Computed values

r2SCAN ΔSCF on r2SCAN+rVV10 geometries predicts that a C atom (bonded to 2 H and 2 C) of intact adsorbed CpH on bare (111)-oriented copper surface (coverage 1.14 × 10¹⁴ cm⁻²) (remark: its lab check passed, but had no case like this) has a core-level C 1s binding energy (from the Fermi level, calibrated to one measured line) of 284.98 eV.
HSE06 ΔSCF on r2SCAN+rVV10 geometries predicts that a C atom (bonded to 3 H and C; C-C 1.52 Å; one of 3 alike) of gaseous (tert-butylimido)tris(ethylmethylamido)tantalum (Ta(NtBu)(NEtMe)3) (gas phase, single molecule) (remark: its lab check passed, but lacked some of these elements) has a core-level C 1s binding energy (from the vacuum level, calibrated to one measured line) of 290.08 eV and a core-level C 1s binding-energy shift (relative to C bonded to 4 H in gaseous CH4) of -0.76 eV.
r2SCAN ΔSCF on r2SCAN+rVV10 geometries gives a C atom (in C3H7AlO; bonded to 3 H and C; one of 2 alike) of the adsorbed product of the step O-AlMe(OiPr)* + H → O-Al(OiPr)* + CH4 (earlier: AlMe2(OiPr) monomer binds at O-H and loses Me as CH4) on α-cristobalite SiO2(101) with 4.9 Q³ silanols/nm² (coverage 0.61 × 10¹⁴ cm⁻²) (remark: its lab check passed, but had no case like this; the product may have lower forms) a core-level C 1s binding energy (from the vacuum level of the adsorbate-free surface, calibrated to one measured line) of 289.94 eV.
PBEsol ΔSCF on r2SCAN+rVV10 geometries predicts that a C atom (bonded to 3 H and C) of gaseous ethoxytrimethylsilane (SiMe3(OEt)) (gas phase, single molecule) has a core-level C 1s binding energy (from the vacuum level, calibrated to one measured line) of 290.53 eV and a core-level C 1s binding-energy shift (relative to C bonded to 4 H in gaseous CH4) of -0.31 eV.
r2SCAN ΔSCF on r2SCAN+rVV10 geometries predicts that a C atom (in C6H15HfN2; bonded to H, N, C and Hf) of the adsorbed product of the step O-Hf(NEtMe)3* → O-Hf(NEtMe)(NMeCHMe)* + HNEtMe (earlier: Hf(NEtMe)4 binds at O-H and loses NEtMe as HNEtMe) on surface-hydroxylated m-HfO2(-111) (2.3 OH_t and 2.3 OH_br per nm²) (coverage 0.76 × 10¹⁴ cm⁻²) (remark: its lab check passed, but had no case like this; the product may have lower forms) has a core-level C 1s binding energy (from the vacuum level of the adsorbate-free surface, calibrated to one measured line) of 288.68 eV.
r2SCAN ΔSCF on r2SCAN+rVV10 geometries predicts that a C atom (in C4H9O; bonded to 2 H, O and C) of reacted butanal (turned into C4H9O (with H from the slab, on Si)) on hydrogen-passivated Si0.5Ge0.5(100)-2×1 surface (one H on each dimer atom) (coverage 0.82 × 10¹⁴ cm⁻²) (remark: one random arrangement of the alloy; other products may be lower) has a core-level C 1s binding energy (from the vacuum level of the adsorbate-free surface, calibrated to one measured line) of 290.74 eV.
PBEsol ΔSCF on r2SCAN+rVV10 geometries gives a C atom (bonded to 2 H, N and C; one of 4 alike) of intact adsorbed Zr(NEtMe)4 on bare alpha-Al2O3 (0001) (coverage 0.73 × 10¹⁴ cm⁻²) (remark: its lab check passed, but had no case like this) a core-level C 1s binding energy (from the vacuum level of the adsorbate-free surface, calibrated to one measured line) of 290.58 eV.
r2SCAN ΔSCF on r2SCAN+rVV10 geometries predicts that a C atom (bonded to 2 H, O and C; C-O 1.44 Å, C-C 1.51 Å; one of 3 alike) of intact adsorbed Si(OEt)4 on bare Si(100) in the p(2×2) buckled-dimer reconstruction (coverage 0.85 × 10¹⁴ cm⁻²) (remark: its lab check passed, but had no case like this; at best metastable, as a reacted form is lower) has a core-level C 1s binding energy (from the vacuum level of the adsorbate-free surface, calibrated to one measured line) of 292.15 eV.